An O atom (bonded to 1 Ga and 2 Zn; 3.12 Å from the defect) at an O vacancy holding one H (charge +1; as H on metal; the missing O was bonded to 1 In and 2 Ga; nearest metals Ga at 1.5 Å, Ga at 2.0 Å, In at 2.5 Å, In at 3.2 Å and Ga at 3.6 Å) in a-InGaZnO$_4$ obtained at a quenching rate of 3 K ps⁻¹ was studied in LAK on r²SCAN geometries (remark: such values missed their lab check; a learned potential made the glass; includes a lasting rearrangement of the glass), where its ¹⁷O QCC (C_Q) equals 4.51 MHz.